formula  case  functional  remark  N-N bond length [Å]  highest harmonic wavenumber of the defect's atoms, with the host held [cm-1]  mean Bader charge of that N [e]
an interstitial N2 molecule in amorphous InGaZnO4 of low density (4.75 g/cm³)  charge 0, as an N2 molecule, with N bonded to no metal, and N bonded to no metal  DFT (r2SCAN)  a learned potential made the glass  1.092  2434  0.01